DFT results

Task: estimate the HISS+SOC result for the (001) surface of PBr5 (space group Pbcm) (8.4 Å film).
Answer: computed band gap 2.9 eV

Q: What does HSE06 hybrid DFT give for Zn at the Ni position in half-Heusler SnNiU (1/8 substitution) (remark: doubtful: the cells may be in different spin or electronic states, so their differences needn't come from the stated change)?
A: The density of states within about 0.4 eV of the Fermi level is 0.327 states/eV per atom.

Q: What does MS0 give for a neutral In vacancy (next to 12 Sr) in In₃Sr₇O₂ (space group P2/m, No. 10) (relative to the pure elements, supercell of 24 atoms) (remark: doubtful: it includes the strain energy of another functional's geometry)?
A: The defect formation energy is 2.5 eV.

Q: What does vdW-DF3-opt2 give for Au at the Hg position in stannite-type SnHgCu₂S₄ (1/4 substitution) (remark: doubtful: it includes the strain energy of another functional's geometry)?
A: The substitution energy is 0.6 eV.